Computed values

crystal  symmetry  system  theory  remark  result
4H-silicon carbide  P6_3mc, hexagonal  magnesium–magnesium defect pair (MgSi–MgSi), one Si(h) and one Si(k) site, total magnetic moment 2 μB in charge state 0 and 3 μB in charge state -1, metastable configuration for charge -1  DD-r2SCAN  the spin is unsure; may be a broken-symmetry spin state; such values missed their lab check  Eem for electron capture at q = 0 (vertical, if radiative) 2.26 eV; vertical excitation energy from the defect level to the CBM, initial charge state -1 2.92 eV; vertical emission energy for radiative hole capture at charge state -1 0.58 eV; E_opt (vertical), hole photoionization to the valence band from charge 0 1.25 eV
hafnium oxide (HfO2)  Pca2_1, orthorhombic  substitutional lanthanum impurity at the hafnium site (LaHf), total spin moment of 2 μB in the +1 charge state and 1 μB in the 0 charge state, with a metastable structure in the 0 charge state  r²SCAN  the same atoms are lower as another defect; such energies were too low in their lab check  Eem for electron capture at q = +1 (vertical, if radiative) 4.07 eV; E_opt (vertical), hole photoionization to the valence band from charge +1 0.87 eV